First-principles data

Pd<sub>2</sub>Si [P-62m, No. 189], dissolved Bi, chemical-potential range limited by precipitation of the pure elements or by vacancies forming spontaneously, without other compounds as competing phases | PBEsol on r²SCAN geometries (remark: the same calculation in r2SCAN missed its lab check; this route is in doubt) | Pd-rich equilibrium activation enthalpy of diffusion via V_Pd, with its most stable site as the zero of energy 5.49 eV | Q (V_Pd mechanism, equilibrium, Si-rich, from the most stable site) 1.46 eV